First-principles data

1. antifluorite Li2Te(111) surface, 11.2 Å thick: GGA-PBEsol E_vac − E_VBM 4.53 eV